DFT results

zinc-blende SiC | r2SCAN meta-GGA | energy per atom referenced to the R3m structure: -0.65 meV atom⁻¹